DFT results

the aqueous oxidation of the Si-H bond of Si(SiH3)3-H (a cluster model of silicon) by H2O2 with NH3 (3 further explicit waters, etchant at 1 mol/L, its parts already together, multistep oxidation) was studied in LC-ωPBE-D3(BJ)/SMD//B3LYP-D4 (remark: this method missed its lab check), where its reactant-complex free energy at 25 °C, referenced to the free reactants equals 32.6 kJ mol⁻¹, its G(TS1) − G(separated reactants) for Si–O formation at 25 °C equals 75.0 kJ mol⁻¹, its G_rel of the intermediate (adduct, 25 °C, separated reactants as reference) equals 62.6 kJ mol⁻¹, its Gibbs free energy of TS2 (H–O bond formation, Si–H and O–O bond cleavage) relative to the separated reactants at 25 °C equals 151.4 kJ mol⁻¹ and its ΔG of the product complex vs. separated reactants (25 °C) equals -379.5 kJ mol⁻¹.
Within rev-vdW-DF2, *Ta(CH3)3Cl2 + *Al(CH3)3 → *Al(CH3)3Cl + *Ta(CH3)3Cl on Al-terminated Al3Ta(110) (remark: this method puts whole depositions too far uphill; an adsorbed state has a lower form, perhaps behind a barrier) is found to have a ΔE_rxn (species adsorbed separately) of -1.43 eV.
Within harmonic transition-state theory on rev-vdW-DF2, Zn(C2H5)2* + MoO2Br2* → Zn(C2H5)2Br* + MoO2Br* on Mo(110) (remark: this method missed its lab check on barriers; no saddle, and the path may rise further; a reactant or product has no intact minimum) is found to have a 200 °C forward rate constant per site at unit coverages, log10(k/s⁻¹) of 3.7, a 300 °C forward rate constant per site at unit coverages, log10(k/s⁻¹) of 5.1 and a 400 °C forward rate constant per site at unit coverages, log10(k/s⁻¹) of 6.1.
The reaction N-H* + GaMe3 → N-GaMe2* + CH4 (first ligand exchange) on Si(100)-(2×1), with one NH2 and one H on each dimer, and every NH2 on the same side of the row (1.18 nm² cell) was studied in HSE06-D3(BJ)//r2SCAN+rVV10 with a ωB97M-V cluster correction (remark: not checked against measurements), where its reactant E_ad (negative for exothermic adsorption) equals -1.02 eV, its E_rxn (non-interacting reactants to non-interacting products) equals -1.46 eV, its reaction energy from isolated reactants to adsorbed products (before desorption) equals -1.64 eV and its ΔE_des (gaseous product) equals 0.18 eV.
The O atom (of those within 4 Å) whose 1s level changes most at an O vacancy (charge +2) in amorphous In-Ga-Zn oxide (In:Ga:Zn = 4:1:1) was studied in r2SCAN with half a core hole (remark: such values missed their lab check; a learned potential made the glass; some sites include a lasting rearrangement of the glass), where its ⟨E_onset⟩ of the O K edge (mean of 16 sites, σ_abs = 0.25 Mb, broadening 1 eV, aligned to exp. ZnO peak) equals 531.28 eV, its photon energy at which the O K-edge absorption cross-section rises to 0.25 Mb (lowest of 16 sites, 1 eV broadening, calibrated on the experimental ZnO peak) equals 530.20 eV, its max E_onset of the O K edge (16 sites, σ_abs = 0.25 Mb, broadening 1 eV, aligned to exp. ZnO peak) equals 532.22 eV, its 1σ dispersion in the onset position of the oxygen K absorption edge over 16 sites equals 0.55 eV, its site-averaged oxygen K-edge X-ray absorption onset for the 3 atoms bound to 2 indium and 1 gallium (taken at 0.25 Mb after 1 eV broadening and calibration to the experimental peak of ZnO) equals 531.69 eV and its mean O K-edge absorption onset over the 3 sites bonded to 2 In, 1 Ga and 1 Zn (cross-section threshold 0.25 Mb, 1 eV broadening, calibrated to the measured ZnO peak) equals 531.34 eV.
N_As in c-boron arsenide (neutral) was studied in PBEsol, where its nitrogen–boron distance for the 4 closest boron neighbors equals 1.71 angstrom and its force constant k of the N–B stretch (4 nearest B atoms) equals 2.7 eV/Å².
Within r2SCAN+rVV10, amorphous HfO2 with 6.7 OH/nm² after adsorption of 1.7 HF/nm² (1.20 nm² cell) (remark: a rebuilt layer, which a real surface needn't reach; one patch of a glass that a learned potential made) is found to have a ΔE_vac vs. the unmodified surface (referenced to the potential deep in the slab) of 0.33 eV.
Sc/F co-doped Hf0.5Zr0.5O2 (antipolar o-phase, Pbca, 6.25% Sc on cation sites, 3.12% F on anion sites) (stress-free, one quasi-random Hf15Zr15Sc2O62F2 cell) was studied in LDA (remark: not checked against measurements), where its min(a_pc, b_pc, c_pc) equals 4.966 angstrom, its length of the middle pseudocubic axis equals 5.021 angstrom and its max(a_pc, b_pc, c_pc) equals 5.189 angstrom.
Within optB88-vdW//rev-vdW-DF2, the C6* ring-to-chain transformation on the Si-terminated (110) surface of Mo3Si (chain-C6: a chain of bare carbon atoms, ring-C6: a ring of bare carbon atoms) (remark: the same calculation in rev-vdW-DF2 missed its lab check) is found to have an activation energy from the adsorbed reactant of 0.69 eV.
Bis(tert-butylimido)bis(dimethylamido)molybdenum adsorbed on a-TiO2 with a surface OH coverage of 4.1 per nm² (1.46 nm² cell) was studied in r2SCAN+rVV10 (remark: one patch of a glass that a learned potential made), where its minimum N(molecule)–Ti(surface) distance equals 2.25 angstrom, its minimum Mo(molecule)–O(surface) distance equals 2.45 angstrom, its largest Mo-N bond stretch on adsorption equals 8 % and its net Bader charge on the adsorbed molecule equals 0.28 e.
wurtzite GaN alloyed with Gd at 33.3% of the cation sites ((0001) film at +2% biaxial strain, one quasi-random Ga32Gd16N48 cell) was studied in r2SCAN+rVV10 (remark: not checked against measurements), where its static dielectric constant in the c-plane, strain-clamped equals 12.55 and its static dielectric constant along c at fixed strain equals 16.38.
Within DD-r2SCAN, Ga_Mg in magnesia (in its lowest form at each charge) (remark: not checked against measurements) is found to have a trace of the relaxation volume tensor for q = +1, E_F at the VBM of -0.8 Å³, a relaxation volume in charge state +1 with the Fermi level at the conduction band minimum of 9.6 Å³, a linear strain dependence of the formation energy under in-plane biaxial tension on (001), defect charge +1, Fermi level pinned at the valence band edge of 13 meV/% and a formation energy change per unit tensile strain under [110] uniaxial stress, q = +1, E_F at the valence band maximum of 6 meV/%.
Within r2SCAN+rVV10, polar orthorhombic (Pca21) Hf0.5Zr0.5O2 with Ba on 3.12% of the cation sites and compensating vacancies on 1.56% of the O sites (stress-free, one quasi-random Zr16Hf15BaO63 cell, uniform polarization reversal with the polar and spacer layers swapping roles) (remark: this method missed its lab check; real films switch at far lower fields) is found to have an intrinsic switching field from the maximum slope of the energy path, forward of 12.0 MV/cm and an E_c,int from the path's maximum slope, backward direction of 10.4 MV/cm.
polar orthorhombic (Pca21) Hf0.5Zr0.5O2 with Gd on 6.25% of the cation sites and compensating vacancies on 1.56% of the O sites ((001) film at -1% biaxial strain, one quasi-random Hf15Zr15Gd2O63 cell, single domain, axis 1 the long one and 3 along the polarization as counted from fluorite) was studied in LDA (remark: not checked against measurements), where its stiffness tensor element c11 equals 420 GPa, its stiffness tensor element c22 equals 390 GPa, its stiffness tensor element c33 equals 392 GPa, its stiffness tensor element c23 equals 140 GPa, its stiffness tensor element c13 equals 144 GPa and its stiffness tensor element c12 equals 186 GPa.
Within PBE0-D3(BJ)//ωB97X-D3(BJ), the gas-phase dissociative ionization e⁻ + PGMEA → CH3OCH2CHCH3 + OAc⁺ (rearranged) + 2 e⁻ (parent molecule: 1-methoxy-2-propyl acetate) is found to have a minimum energy thermochemically required for the reaction at 0 K of 11.44 eV.
A surface O atom (bonded to H and Si, and to Mg of the adsorbate; 0.2 Å above the adsorbate-free surface's top heavy atom) beside intact adsorbed MgCp2 on α-cristobalite SiO2(101) with 4.9 single silanols per nm² (coverage 0.61 per nm²) was studied in r2SCAN+rVV10 (remark: partly dissociated, with a bond stretched by over 18%), where its r(O-H) equals 0.99 angstrom, its r(O-Si) equals 1.65 angstrom and its O–Mg bond length to the adsorbate equals 2.04 angstrom.
Within r2SCAN + T-matrix and Boltzmann transport, Co_Ge in zinc-blende Ge0.5Si0.5 (ordered model, charge -1, no free-carrier scattering, 1e20 defects/cm³) (remark: this method missed its lab check on dopants that give free carriers; rough, as its electronic state depends on the k-points; the real, disordered material conducts heat much less well; rough, as its distortion may be an artifact of one k-point) is found to have a lattice thermal conductivity at 300 K with defect scattering from the mass difference only of 121 W/mK and a lattice thermal conductivity κ_L at 300 K including only the force-constant perturbation of the defect of 34.3 W/mK.
Within RPBE, rhodium aluminide (No. 221) (in shear on (112) along [-1-11], other stresses relaxed) is found to have a shear force per unit deformed area at 42% shear strain of 11.5 GPa.
Within HSE06, a vacancy of Ga next to a vacancy of P in zinc-blende GaP (F-43m) (charge +2, spin 1, about Cs symmetry, nucleus: P with 3 Ga at 2.35 to 2.36 Å, with the most spin) is found to have a local spin population from Voronoi analysis of 0.558 electrons, a s contribution to the site's PAW-sphere spin magnetisation of 0.027 electrons, a p contribution to the site's PAW-sphere spin magnetisation of 0.293 electrons and a d-projected spin magnetization within the atom's PAW sphere of -0.001 electrons.
Within ωB97M-V//ωB97X-D3(BJ), the gas-phase dissociation IrMe(CO)2⁻ → Ir(CO)2⁻ + CH3 (remark: not checked against measurements; unsure, as CCSD(T) disagrees) is found to have a dissociation energy (T = 0 K) of 2.19 eV.
A Hf atom (bonded to 7 O at 2.03 to 2.33 Å; 0.2 Å into the amorphous HfO2 from the interface) in a stack of amorphous HfO2 on amorphous SiO2 was studied in PBEsol ΔSCF on HSE06 geometries (remark: atoms' shifts narrowly missed their lab check; one small model of the interface; the frozen core made Hf's shifts 21% too large in test molecules), where its E_B − ⟨E_B⟩ for Hf 4f (average taken inside the amorphous HfO2) equals 0.66 eV, its initial-state component of the hafnium 4f chemical shift from the mean peak position inside the amorphous HfO2 equals 0.52 eV and its total minus initial-state Hf 4f core-level shift (both relative to the mean line inside the amorphous HfO2) equals 0.14 eV.
Within HSE06 at r2SCAN's lattice, C_O in zinc(II) oxide (charge -1, Cs symmetry) is found to have a mean separation of the defect's carbon atom from 4 neighbouring zinc atoms of 1.958 angstrom.
the (21-32) twin plane in WC-type WC was studied in r2SCAN, where its radius of the largest interstitial hole, to the nearest nucleus equals 2.04 angstrom.
Within ωB97M-V/C-PCM//B3LYP-D4, the aqueous cleavage of the Si-N bond of Si(OH)2-NH in the ring Si(OH)2NH(SiH2NH)3 (a cluster model of silicon nitride) by F⁻ (3 further explicit waters, etchant at 1 mol/L, associative path) (remark: this method missed its lab check) is found to have a relative Gibbs energy of TS3 (Si-N scission and H transfer, 25 °C, separated reactants = 0) of 67.8 kJ mol⁻¹ and a ΔG of the product complex vs. separated reactants (25 °C) of 4.0 kJ mol⁻¹.